B6 Lu2 Mg1 (space group P6/mmm, no. 191)
functional: r2SCAN+SOC
average volume per atom: 10.6 Å^3/atom

La2PdAl2 (space group C2/m), (110) surface, 8.4 Å film
functional: DFT-r2SCAN
calculated band gap E_g: 0.00 eV

S2 Sb2 Te1 (space group R3m, no. 160), 2D sheet, 1 layer
functional: PBEsol+D3(BJ)
remark: doubtful
EA: 3.96 eV

Ir1 Li2 Si3 (space group P63/mmc, no. 194)
functional: DFT-PBEsol
DOS within ~0.4 eV of E_F: 0.282 states/eV per atom